DFT results

formula & symmetry & method & result \\
\hline
BeAs2 & C2/c, monoclinic & DFT-r2SCAN & density 4.65 g/cm³; cohesive energy 3.42 eV/atom \\
Y4BiO4Te & P4/mmm, tetragonal & DFT-r2SCAN & density 6.37 g/cm³; energy above competing phases 1 meV/atom; cohesive energy 6.33 eV/atom; states at Fermi level 0.06 per eV per atom \\
Ti3V2Sn3 & P6_3/mcm, hexagonal & DFT-r2SCAN & density 6.85 g/cm³; energy above competing phases 50 meV/atom; cohesive energy 4.44 eV/atom; states at Fermi level 0.49 per eV per atom \\
BNSe & P21 & r2SCAN+rVV10 & density 3.70 g/cm³; energy above competing phases 9 meV/atom; cohesive energy 5.53 eV/atom \\